monoclinic ordered Al0.4Sc0.6N in C2/m, monoclinic
functional: HSE06 hybrid DFT
volume: 10.1 Å³ per atom